Calculated properties

1. C₁₅H₂₀Cl₂N₂Ru in P-1: r2SCAN+rVV10 shifted to the HSE06 gap energy at which direct absorption first reaches 1 per micrometre 3.79 eV, calculated absorption edge offset above E_g 0.19 eV, energy at which direct absorption first reaches 10 per micrometre 4.79 eV, α_direct at λ = 589 nm 0.00 per μm, maximum theoretical PV efficiency for a 0.5-micrometer-thick absorber (direct absorption only) 0.5 %
2. Hf₁₅SiO₃₂ in P1: r2SCAN shifted to the HSE06 gap energy at which direct absorption first reaches 1 per micrometre 5.94 eV, calculated absorption edge offset above E_g 0.14 eV, energy at which direct absorption first reaches 10 per micrometre 6.63 eV, α_direct at λ = 589 nm 0.00 per μm, maximum theoretical PV efficiency for a 0.5-micrometer-thick absorber (direct absorption only) 0.0 %
3. Ga₂Ca₃O₆ in I4/mmm: r2SCAN shifted to the HSE06 gap energy at which direct absorption first reaches 1 per micrometre 4.18 eV, calculated absorption edge offset above E_g 0.88 eV, energy at which direct absorption first reaches 10 per micrometre 6.02 eV, α_direct at λ = 589 nm 0.00 per μm, maximum theoretical PV efficiency for a 0.5-micrometer-thick absorber (direct absorption only) 0.0 %
4. ScFr₂F₅ in P4/mmm: r2SCAN shifted to the HSE06 gap energy at which direct absorption first reaches 1 per micrometre 7.99 eV, calculated absorption edge offset above E_g 0.22 eV, energy at which direct absorption first reaches 10 per micrometre 8.71 eV, α_direct at λ = 589 nm 0.00 per μm, maximum theoretical PV efficiency for a 0.5-micrometer-thick absorber (direct absorption only) 0.0 %
5. CdIn2Cl2F2 in C2/m: r2SCAN+rVV10 shifted to the HSE06 gap energy at which direct absorption first reaches 1 per micrometre 3.33 eV, calculated absorption edge offset above E_g 0.30 eV, energy at which direct absorption first reaches 10 per micrometre 3.47 eV, α_direct at λ = 589 nm 0.00 per μm, maximum theoretical PV efficiency for a 0.5-micrometer-thick absorber (direct absorption only) 1.9 %
6. RbHgCrF6 in P312: r2SCAN+U shifted to the HSE06 gap energy at which direct absorption first reaches 1 per micrometre 4.35 eV, calculated absorption edge offset above E_g 0.24 eV, energy at which direct absorption first reaches 10 per micrometre 4.86 eV, α_direct at λ = 589 nm 0.00 per μm, maximum theoretical PV efficiency for a 0.5-micrometer-thick absorber (direct absorption only) 0.0 %
7. RbLiBeTe2 in I-4m2: r2SCAN+rVV10 shifted to the HSE06 gap energy at which direct absorption first reaches 1 per micrometre 3.14 eV, calculated absorption edge offset above E_g 0.26 eV, energy at which direct absorption first reaches 10 per micrometre 3.60 eV, α_direct at λ = 589 nm 0.00 per μm, maximum theoretical PV efficiency for a 0.5-micrometer-thick absorber (direct absorption only) 3.5 %
8. olivine FePO4 in Pnma: r2SCAN+U shifted to the HSE06 gap energy at which direct absorption first reaches 1 per micrometre 3.94 eV, calculated absorption edge offset above E_g 0.09 eV, energy at which direct absorption first reaches 10 per micrometre 4.01 eV, α_direct at λ = 589 nm 0.00 per μm, maximum theoretical PV efficiency for a 0.5-micrometer-thick absorber (direct absorption only) 0.1 %
9. LiCoPdO4 in Imma: r2SCAN+U shifted to the HSE06 gap energy at which direct absorption first reaches 1 per micrometre 2.88 eV, calculated absorption edge offset above E_g 0.09 eV, energy at which direct absorption first reaches 10 per micrometre 3.18 eV, α_direct at λ = 589 nm 0.00 per μm, maximum theoretical PV efficiency for a 0.5-micrometer-thick absorber (direct absorption only) 5.9 %
10. C4H6Cl4N2Te in P-1: r2SCAN+rVV10 shifted to the HSE06 gap energy at which direct absorption first reaches 1 per micrometre 4.38 eV, calculated absorption edge offset above E_g 0.15 eV, energy at which direct absorption first reaches 10 per micrometre 4.47 eV, α_direct at λ = 589 nm 0.00 per μm, maximum theoretical PV efficiency for a 0.5-micrometer-thick absorber (direct absorption only) 0.0 %
11. KSbCl₆ in C2/c: r2SCAN+rVV10 shifted to the HSE06 gap energy at which direct absorption first reaches 1 per micrometre 3.52 eV, calculated absorption edge offset above E_g 0.24 eV, energy at which direct absorption first reaches 10 per micrometre 3.79 eV, α_direct at λ = 589 nm 0.00 per μm, maximum theoretical PV efficiency for a 0.5-micrometer-thick absorber (direct absorption only) 1.2 %
12. V₂AgO₆H in C2/c: r2SCAN shifted to the HSE06 gap energy at which direct absorption first reaches 1 per micrometre 3.26 eV, calculated absorption edge offset above E_g 0.14 eV, energy at which direct absorption first reaches 10 per micrometre 3.38 eV, α_direct at λ = 589 nm 0.00 per μm, maximum theoretical PV efficiency for a 0.5-micrometer-thick absorber (direct absorption only) 2.4 %
13. C₃₀H₄₈O in P1: r2SCAN+rVV10 shifted to the HSE06 gap energy at which direct absorption first reaches 1 per micrometre 6.00 eV, calculated absorption edge offset above E_g 0.94 eV, energy at which direct absorption first reaches 10 per micrometre 6.06 eV, α_direct at λ = 589 nm 0.00 per μm, maximum theoretical PV efficiency for a 0.5-micrometer-thick absorber (direct absorption only) 0.0 %
14. TiMnNa₂F₈ in Cmmm: r2SCAN+U shifted to the HSE06 gap energy at which direct absorption first reaches 1 per micrometre 2.88 eV, calculated absorption edge offset above E_g 0.01 eV, energy at which direct absorption first reaches 10 per micrometre 2.91 eV, α_direct at λ = 589 nm 0.00 per μm, maximum theoretical PV efficiency for a 0.5-micrometer-thick absorber (direct absorption only) 4.3 %
15. Rb₄FrF₅ in C2/m: r2SCAN shifted to the HSE06 gap energy at which direct absorption first reaches 1 per micrometre 7.40 eV, calculated absorption edge offset above E_g 0.25 eV, energy at which direct absorption first reaches 10 per micrometre 8.24 eV, α_direct at λ = 589 nm 0.00 per μm, maximum theoretical PV efficiency for a 0.5-micrometer-thick absorber (direct absorption only) 0.0 %
16. CuY₂O₄ in I4/mmm: r2SCAN shifted to the HSE06 gap energy at which direct absorption first reaches 1 per micrometre 3.38 eV, calculated absorption edge offset above E_g 0.80 eV, energy at which direct absorption first reaches 10 per micrometre 3.40 eV, α_direct at λ = 589 nm 0.00 per μm, maximum theoretical PV efficiency for a 0.5-micrometer-thick absorber (direct absorption only) 1.4 %